Calculated properties

At the transition-state theory on optB88-vdW//r2SCAN+rVV10 level, the reaction O-H* + Hf(NEtMe)4 → O-Hf(NEtMe)3* + HNEtMe (Hf(NEtMe)4 = tetrakis(ethylmethylamido)hafnium) at a full inhibitor layer of butylphosphonic acid (bound by BuPO3H2 + OH* → PC4H10O3* + H2O; 3.4 per nm²) on amorphous SiO2 film surface with an areal OH density of 4.1/nm² (supercell area 1.45 nm², p_gas = 10 Pa) (remark: not checked against measurements; from a constrained structure, not a true saddle; one patch of a glass that a learned potential made; the slab has a lower form; with estimated vibrations) shows a log10 of the rate constant from the adsorbed state in s⁻¹ at 250 °C of -45.2.